Simulation summary

compound & symmetry & system & theory & remark & work function [eV] & measured \\
\hline
half-Heusler YPtSb(110) slab & - & 9.2 Å thick & PBEsol & - & 3.61 & - \\
ordered In0.25Ga0.75Se & - & Ge dopant on an In site (GeIn) in a sheet, on 1 of 4 sublattice sites & PBE & - & 4.17 & - \\
Pd2GeSi & Pmn21 & (100) surface, 7.0 Å film & PBE & - & 4.53 & - \\
W2Co2BAs & Pmn21 & (100) surface, 3.4 Å film & PBEsol & - & 4.64 & - \\
V2CN(110) slab & P4/mmm & 4.1 Å thick & LDA & - & 4.21 & - \\
CdCl2 & - & neutral Cd vacancy in a sheet, 36-atom cell & PBE & - & 8.02 & - \\
delta′-NbN & P63/mmc & (10-10) surface, 10.2 Å film & PBE & - & 3.68 & NbN (phase not stated): work function = 3.92 eV \\
NbW2S5Se & Cm & sheet, 1L & LDA & doubtful & 5.87 & - \\
GeSb2Te4 & R3m & sheet, layer count 2 & optB88-vdW & doubtful & 5.43 & - \\
NiAg(110) slab & Pm-3m & 8.5 Å thick & PBEsol & - & 4.79 & - \\
t-Te(0001) slab & - & 9.9 Å thick & PBE & - & 4.47 & Te (A8, P3121): work function = 4.76 eV (photoelectric) \\
SrMgScCd(110) slab & P4mm & 5.2 Å thick & LDA & - & 3.35 & - \\